Simulation summary

Zr$_5$Sn$_3$ (P6$_3$/mcm) by r²SCAN => Zr 4d electron count per atom (filled states) 3.1, E$_F$-referenced center of mass of the occupied Zr 4d partial DOS -1.71 eV, Sn 5s electron count per atom (filled states) 1.3, E$_F$-referenced center of mass of the occupied Sn 5s partial DOS -8.00 eV, Sn 5p electron count per atom (filled states) 3.0, E$_F$-referenced center of mass of the occupied Sn 5p partial DOS -2.75 eV
BiInF$_4$ (I4$_1$/amd) by r²SCAN => energy separation between the two highest valence bands 0.64 eV
XA-type Fe$_2$NiAl by r²SCAN => shortest Fe–Al bond length 2.47 Å, Fe–Fe nearest-neighbor distance 2.47 Å, shortest Fe–Ni bond length 2.47 Å
RbAcCoO$_4$ (P2$_1$/m) by r2SCAN+U => Ac 5f electron count per atom (filled states) 0.4, normalized first moment of the occupied Ac 5f projected density of states about the VBM -1.91 eV, O 2p electron count per atom (filled states) 4.9, normalized first moment of the occupied O 2p projected density of states about the VBM -1.85 eV
Sc$_3$O$_4$I (Cmcm) by r²SCAN => hull distance 77 meV atom⁻¹, E$_{coh}$ per atom 6.47 eV per atom, density 4.61 g/cm^3, energy of formation including the spin-orbit interaction -3.383 eV per atom
CaLaSn2 (Amm2) by r²SCAN => La NQCC (absolute value) 25.4 MHz, maximum lanthanum nuclear quadrupole resonance (NQR) frequency 5.37 MHz
BaSb$_2$F$_{12}$ (P$\bar{1}$) by HSE => calculated smallest direct gap 7.38 eV, calculated band gap with SOC 7.39 eV, calculated minimum vertical band gap in the presence of SOC 7.39 eV
Ca$_2$In$_2$O$_5$ (Ima2) by r²SCAN => electron DOS effective mass 0.36 m0, effective DOS N$_c$ (T = 300 K) 5.4e+18 cm⁻³, energy separation to the next conduction band 2.95 eV, effective mass (holes) 0.89 m0, DOS effective mass m*$_{DOS}$ (holes) 2.3 m0, effective density of states at the valence band edge at 300 K 8.9e+19 cm⁻³